{"formula": "Ca1 Cu4 P2", "sg": "#136", "case": "(001) facet, film 5.6 angstroms in thickness", "xc": "r²SCAN", "surface formation energy [J/m^2]": 1.2}
{"formula": "Au1 Ca2 Pt1", "sg": "#38", "case": "(010) facet, film 5.8 angstroms in thickness", "xc": "r2SCAN+SOC", "remark": "doubtful: it includes the strain energy of another functional's geometry", "surface formation energy [J/m^2]": 1.0}
{"formula": "B2 N1 P1", "sg": "#26", "case": "(110) facet, film 5.0 angstroms in thickness", "xc": "SCAN", "remark": "doubtful: it includes the strain energy of another functional's geometry", "surface formation energy [J/m^2]": -0.3}
{"formula": "Cu1 Mg2 Sc3", "sg": "#123", "case": "(110) facet, film 4.6 angstroms in thickness", "xc": "PBEsol", "surface formation energy [J/m^2]": 1.2}